When the recoil ejection of HfF4 from the surface of reconstructed a-HfO2 surface with F (kick along the outward normal to the group HfF4 as a whole with ligands that it shared with its neighbours, which has 2 Hf-O and 3 F-Hf bonds to the surface and whose Hf lies 1.90 Å below the highest atom, 1.19 nm² cell at 0 K) is calculated with r²SCAN (remark: a learned potential made the glass), the mean Hf-O bond length between it and the substrate before the kick is 2.02 Å, the mean F-Hf bond length between it and the substrate before the kick is 2.08 Å, the ⟨d(Hf-F)⟩ within the group before the kick is 2.07 Å, the total Bader charge of the group before recoil is -0.20 e, the initial Bader charge of the Hf recoil atom is 2.71 e and the mean partial charge from Bader analysis on the hafnium attached to it before momentum transfer is 2.67 e.